Computed values

r2SCAN gives triclinic Zr3O3N2 (space group P-1, No. 2) a ΔHf of -2.9 eV/atom.
r2SCAN gives the (20-3) surface of Ba3La2GeS4 (space group Cm) (remark: may be polar) a surface energy γ of 0.5 J/m2.
r2SCAN predicts that the (001) monoclinic La2Y5Hf6N15 surface (space group Cm, No. 8) has a surface energy γ of 1.5 J/m2.
r2SCAN predicts that CuBeGaSe3 (space group P21) has an ε∞ (r2SCAN) of 7.57.